r2SCAN predicts that PdAuCu3 (C2/c) has a shortest distance from Cu to its first shell of neighbours of 2.556 Å and a longest distance from Cu to its first shell of neighbours of 2.820 Å. r2SCAN gives Sn2CuPd2Au (P3m1) (remark: doubtful: the cells may differ in a second way, such as a distortion that only some of them made, so their differences needn't come from the stated change) a shortest distance from Cu to its first shell of neighbours of 2.703 Å. r2SCAN gives Au2CuSn4 (C2/m) (+3% biaxial strain in the (010) plane) (remark: doubtful) a shortest distance from Cu to its first shell of neighbours of 2.717 Å. r2SCAN predicts that Cu4PtRh3 (P2/m) has a shortest distance from Cu to its first shell of neighbours of 2.550 Å and a longest distance from Cu to its first shell of neighbours of 2.697 Å. r2SCAN gives AlCuTi2 (P2_1/m) a shortest distance from Cu to its first shell of neighbours of 2.505 Å and a longest distance from Cu to its first shell of neighbours of 3.026 Å. r2SCAN predicts that Ba3SrCu4O8 (Cm) has a shortest distance from Cu to its first shell of neighbours of 1.864 Å. r2SCAN gives Ni5Cu5Co2 (C2/m) a shortest distance from Cu to its first shell of neighbours of 2.460 Å and a longest distance from Cu to its first shell of neighbours of 2.575 Å. r2SCAN predicts that InCuCoSb (P2/m) has a shortest distance from Cu to its first shell of neighbours of 2.517 Å and a longest distance from Cu to its first shell of neighbours of 2.707 Å. r2SCAN gives In2Cu3SnSb3 (Cm) (-1.5% uniaxial strain along [010]) (remark: doubtful: the reference from which the result counts may be unsound) a shortest distance from Cu to its first shell of neighbours of 2.720 Å and a mean transverse strain of 0.778 %. r2SCAN predicts that In4CuAg2 (C2/m) has a shortest distance from Cu to its first shell of neighbours of 2.647 Å and a longest distance from Cu to its first shell of neighbours of 2.718 Å. PBEsol gives CuNi2Se6 (C2/m) a shortest distance from Cu to its first shell of neighbours of 2.441 Å and a longest distance from Cu to its first shell of neighbours of 2.520 Å. PBEsol gives CuAsSe4 (C2/m) a shortest distance from Cu to its first shell of neighbours of 2.499 Å and a longest distance from Cu to its first shell of neighbours of 2.532 Å. HSE06 predicts that wurtz-kesterite ZnCu2SiS4 has a shortest distance from Cu to its first shell of neighbours of 2.310 Å and a longest distance from Cu to its first shell of neighbours of 2.378 Å.